compound  symmetry  system  method  remark  relative energy ΔE with respect to the preferred site in the middle of the terrace [eV]
Ru  #194  atomic hydrogen adsorbed on the (0001) surface, unreconstructed, with the A step (close-packed, with a square microfacet), on the vicinal (01-19) surface with terraces 10.5 Å wide on average, between A and B steps in turn, one H per 8.1 Å of step, with H in the terrace's middle, bonded to 1 Ru of the terrace  PBEsol  not checked against measurements; on a coarse k-mesh; may be a saddle  0.49
Rh  #225  atomic oxygen adsorbed on the (111) surface, unreconstructed, with the A step (close-packed, with a square microfacet), on the vicinal (557) surface with terraces 13.1 Å wide, one O per 8.0 Å of step, with O in the terrace's middle, bonded to 1 Rh of the terrace  PBEsol  not checked against measurements; on a coarse k-mesh; may be a saddle  1.60